{"formula": "the reaction CH3N(CH)CH3* → CH3N(C)CH3* + H* on Ru(0001)", "xc": "r2SCAN+rVV10//rev-vdW-DF2", "remark": "the same calculation in rev-vdW-DF2 missed its lab check; the top lies below the separated reactants or products", "Ea from the adsorbed reactant [eV]": -0.01}
{"formula": "loss of one H atom from adsorbed CH₃OH to the Mo(110) surface, leaving CH₃O* and H*", "xc": "optB88-vdW//rev-vdW-DF2", "remark": "the same calculation in rev-vdW-DF2 missed its lab check", "Ea from the adsorbed reactant [eV]": 0.28, "apparent activation barrier, referenced to the gas-phase reactant [eV]": -0.59}
{"formula": "splitting of surface-bound BF into adsorbed boron and fluorine atoms on Ir(111)", "xc": "rev-vdW-DF2", "remark": "this method missed its lab check", "Ea from the adsorbed reactant [eV]": 2.66}
{"formula": "CC(O)CHC(C)O* → CHC(C)O* + CCO* on Rh(211) precovered with 5.6 O atoms/nm²", "case": "A = 1.07 nm²", "xc": "optB88-vdW//rev-vdW-DF2", "remark": "the same calculation in rev-vdW-DF2 missed its lab check on clean surfaces' barriers; the layer rearranges into a higher form than its reference, and a lower one may exist; the search may have missed a lower arrangement of the layer", "Ea from the adsorbed reactant [eV]": 0.87, "ETS − E(separately adsorbed products) [eV]": 1.09, "coverage-induced shift of the transition-state energy from its clean-surface value, both relative to the gas phase [eV]": 1.11}
{"formula": "dissociation of adsorbed SiH₃Cl into adsorbed SiH₃ and Cl on O-covered, Si-terminated tetragonal MoSi₂(112) (12.1 O nm⁻²)", "case": "A = 1.24 nm²", "xc": "rev-vdW-DF2", "remark": "this method missed its lab check on clean surfaces' barriers; the surface itself rearranges; the layer has a lower arrangement that the search missed; may include a further rebuilding of the surface", "Ea from the adsorbed reactant [eV]": 1.26, "ETS − E(separately adsorbed products) [eV]": 1.28}